At the r2SCAN level, arsenic dissolved at low concentration in CoNiSi2 (P21/m) shows an E_sol(As) of 0.19 eV, a ΔH_sol(As) at saturation of 0.35 eV, a ΔV_rel(As) of 2.9 Å³ and an enthalpy of solution at saturation relative to that from the pure element of 0.17 eV. At the r2SCAN level, arsenic dissolved at low concentration in CoNiSi4 (P4/mmm) shows an E_sol(As) of 0.75 eV, a ΔH_sol(As) at saturation of 0.92 eV, a ΔV_rel(As) of 3.8 Å³ and an enthalpy of solution at saturation relative to that from the pure element of 0.17 eV. At the r2SCAN level, a dilute As solute in V3Mn5Si16 (Fmmm) shows an E_sol(As) of 0.90 eV, a ΔH_sol(As) at saturation of 1.15 eV, a ΔV_rel(As) of 4.4 Å³ and an enthalpy of solution at saturation relative to that from the pure element of 0.25 eV. At the r2SCAN level, arsenic dissolved at low concentration in CoGe (P-62m) shows an E_sol(As) of -0.09 eV, a ΔH_sol(As) at saturation of 0.44 eV, a ΔV_rel(As) of 0.6 Å³ and an enthalpy of solution at saturation relative to that from the pure element of 0.53 eV. According to r2SCAN, arsenic dissolved at low concentration in WSi2 (C2/m) has an E_sol(As) of 1.20 eV, a ΔH_sol(As) at saturation of 1.23 eV, a ΔV_rel(As) of 3.2 Å³ and an enthalpy of solution at saturation relative to that from the pure element of 0.03 eV. At the PBEsol level, arsenic dissolved at low concentration in fluorite-type CoSi2 (Fm-3m) shows an E_sol(As) of 0.49 eV, a ΔH_sol(As) at saturation of 0.58 eV, a ΔV_rel(As) of 2.7 Å³ and an enthalpy of solution at saturation relative to that from the pure element of 0.08 eV.